Formula	Space group	System	Functional	Result
Fr3Cu3As2	R-3m	Sb substituting for As, 1 in 8	DFT-r2SCAN	unit-cell parameter a 6.499 Å; length of lattice vector c 21.46 Å; average bond length at the dopant site (3 nearest neighbors) 2.526 Å; volume change per atom 1.713 %
KN2O2SF5	P21/m	-	r2SCAN+D3(BJ)	unit-cell parameter a 5.133 Å; b lattice parameter 5.338 Å
Zr3Pd4 intermetallic	R-3, No. 148	In replacing Pd (site 2 of 3), site fraction 1/16	DFT-r2SCAN	unit-cell parameter a 12.63 Å; length of lattice vector c 5.584 Å; average bond length at the dopant site (8 nearest neighbors) 3.014 Å; volume change per atom 1.680 %
ScZrInGa intermetallic	P4mm, No. 99	-	DFT-r2SCAN	unit-cell parameter a 3.099 Å; length of lattice vector c 8.460 Å; mass density 6.556 g/cm^3; average nearest-neighbor distance 2.963 Å; min. internuclear distance 2.906 Å
Hf4ZrS4Se6	Cm, No. 8	-	r2SCAN+D3(BJ)	unit-cell parameter a 22.64 Å; b lattice parameter 3.710 Å; length of lattice vector c 8.930 Å; mass density 6.426 g/cm^3; average nearest-neighbor distance 2.589 Å; conventional unit cell angle β 104.2 deg
Au7Ag5 intermetallic	C2/m, No. 12	-	DFT-r2SCAN	unit-cell parameter a 5.032 Å; b lattice parameter 8.763 Å; length of lattice vector c 9.633 Å; mass density 15.24 g/cm^3; average nearest-neighbor distance 2.895 Å; conventional unit cell angle β 100.3 deg
Ta3W4Mo	P4/mmm	-	DFT-r2SCAN	unit-cell parameter a 3.206 Å; length of lattice vector c 12.85 Å
Mg2ZnBN3	P63/mmc, No. 194	Li replacing Zn, site fraction 1/6	DFT-r2SCAN	unit-cell parameter a 3.440 Å; length of lattice vector c 16.45 Å; average bond length at the dopant site (3 nearest neighbors) 2.046 Å; volume change per atom -0.448 %
SrMgPt2Zn intermetallic	I-4m2, No. 119	Y replacing Sr, site fraction 1/5	DFT-r2SCAN	unit-cell parameter a 4.123 Å; length of lattice vector c 11.84 Å; average bond length at the dopant site (16 nearest neighbors) 3.380 Å; volume change per atom -1.650 %
Bi2STeCl2	P3m1, No. 156	I replacing Cl (site 1 of 2), site fraction 1/8	r2SCAN+D3(BJ)	unit-cell parameter a 4.157 Å; length of lattice vector c 12.58 Å; average bond length at the dopant site (3 nearest neighbors) 3.234 Å; volume change per atom 2.760 %
titanium iron platinum antimonide Ti2FePtSb2	Fdd2, No. 43	As replacing Sb, site fraction 1/8	DFT-r2SCAN	unit-cell parameter a 8.523 Å; b lattice parameter 8.528 Å; length of lattice vector c 11.90 Å; average bond length at the dopant site (10 nearest neighbors) 2.785 Å; volume change per atom -1.479 %
Y8Zn2In intermetallic	C2/m, No. 12	-	DFT-r2SCAN	unit-cell parameter a 16.28 Å; b lattice parameter 5.168 Å; length of lattice vector c 8.313 Å; mass density 5.170 g/cm^3; average nearest-neighbor distance 3.019 Å; conventional unit cell angle β 118.5 deg
silver tin selenide Ag3SnSe3	R-3, No. 148	-	DFT-r2SCAN	unit-cell parameter a 7.307 Å; length of lattice vector c 21.60 Å
Ta5W4Ru	-	(110) film, about 9 Å thick	DFT-PBEsol	unit-cell parameter a 4.511 Å; b lattice parameter 16.04 Å; average nearest-neighbor distance 2.691 Å; geometric thickness (center to center of the outermost atoms) 6.752 Å
strontium nickel oxide SrNi4O8	R-3m, No. 166	Co replacing Ni (site 1 of 2), 25% Co substitution	DFT-PBEsol	unit-cell parameter a 5.608 Å; length of lattice vector c 17.35 Å; average bond length at the dopant site (6 nearest neighbors) 1.875 Å; volume change per atom -2.771 %
Zr2PdAl intermetallic	P4/mmm, No. 123	-	DFT-r2SCAN	unit-cell parameter a 3.043 Å; length of lattice vector c 8.033 Å; mass density 7.054 g/cm^3; average nearest-neighbor distance 2.929 Å; min. internuclear distance 2.914 Å
Cs2ZrI3Cl3	Fmm2, No. 42	Te replacing Cl (site 2 of 2), 8.33% Te substitution	DFT-HSE06	unit-cell parameter a 11.29 Å; b lattice parameter 11.49 Å; length of lattice vector c 11.78 Å; mean nearest-neighbor distance dNN of the dopant site 2.840 Å; volume change per atom 1.396 %
Ni2CuBi4 intermetallic	P21/m, No. 11	Li replacing Cu, site fraction 1/4	DFT-PBEsol	unit-cell parameter a 3.917 Å; b lattice parameter 12.58 Å; length of lattice vector c 6.670 Å; average bond length at the dopant site (2 nearest neighbors) 2.436 Å; volume change per atom 0.499 %
Pb3S2Se	Immm	-	DFT-r2SCAN	unit-cell parameter a 4.270 Å; b lattice parameter 6.050 Å; length of lattice vector c 12.82 Å; mass density 7.670 g/cm^3; average nearest-neighbor distance 2.991 Å; min. internuclear distance 2.978 Å
Cs2LiAlCl6	Fm-3m	Si substituting for Al, 1 in 4	DFT-r2SCAN	unit-cell parameter a 10.10 Å; average bond length at the dopant site (6 nearest neighbors) 2.404 Å; volume change per atom 0.498 %
Y6Si2AsTe3	P-1, No. 2	-	DFT-r2SCAN	unit-cell parameter a 4.225 Å; b lattice parameter 8.595 Å; length of lattice vector c 9.575 Å
scandium silicide Sc5Si3	P63/mcm, No. 193	Pb replacing Si, site fraction 1/12	DFT-r2SCAN	unit-cell parameter a 7.939 Å; length of lattice vector c 5.866 Å; average bond length at the dopant site (11 nearest neighbors) 3.061 Å; volume change per atom 1.903 %
Zr3Ga3Al intermetallic	-	film, in (100) orientation,, ≈10-Å-thick layer, indices in the ordered crystal's lattice basis	DFT-PBEsol	unit-cell parameter a 3.939 Å; b lattice parameter 13.30 Å; average nearest-neighbor distance 2.644 Å; geometric thickness (center to center of the outermost atoms) 9.400 Å
gold silver fluoride AuAgF6	P312, No. 149	Cl replacing F, site fraction 1/18	DFT-HSE06	unit-cell parameter a 5.479 Å; length of lattice vector c 5.208 Å; mean nearest-neighbor distance dNN of the dopant site 2.259 Å; volume change per atom 2.998 %
La3IrPt2 intermetallic	C2/m, No. 12	Fe replacing Pt (site 1 of 2), site fraction 1/12	DFT-r2SCAN	unit-cell parameter a 13.85 Å; b lattice parameter 4.611 Å; length of lattice vector c 9.820 Å; average bond length at the dopant site (8 nearest neighbors) 2.956 Å; volume change per atom 0.022 %
titanium tin telluride Ti4SnTe8	I-4m2, No. 119	-	DFT-r2SCAN	unit-cell parameter a 8.137 Å; length of lattice vector c 11.51 Å
Au3Ag7Ga intermetallic	P3, No. 143	Cd replacing Ag (next to 7 Ag, 2 Au and 2 Ga), site fraction 1/21	DFT-r2SCAN	unit-cell parameter a 5.759 Å; length of lattice vector c 6.976 Å; average bond length at the dopant site (11 nearest neighbors) 2.902 Å; volume change per atom 0.552 %
WOBr2I2	C2/m, No. 12	-	r2SCAN+rVV10	unit-cell parameter a 13.22 Å; b lattice parameter 3.773 Å; length of lattice vector c 9.172 Å; conventional unit cell angle β 132.1 deg
zircon-type BVO	-	Ru replacing Bi, site fraction 1/6	DFT-HSE06	unit-cell parameter a 7.257 Å; length of lattice vector c 6.363 Å; average bond length at the dopant site (8 nearest neighbors) 2.358 Å; volume change per atom -2.158 %
nickel(II) telluride	R3m, No. 160	-	DFT-r2SCAN	unit-cell parameter a 10.47 Å; length of lattice vector c 3.622 Å
indium telluride In3Te4	R-3m, No. 166	B replacing Te (3-fold site), site fraction 1/16	r2SCAN+D3(BJ)	unit-cell parameter a 4.260 Å; length of lattice vector c 40.91 Å; average bond length at the dopant site (3 nearest neighbors) 2.274 Å; volume change per atom -0.969 %
chalcopyrite copper gallium disulfide	-	C replacing Ga, 10% C substitution	DFT-r2SCAN	unit-cell parameter a 5.281 Å; length of lattice vector c 10.42 Å; volume change per atom -2.224 %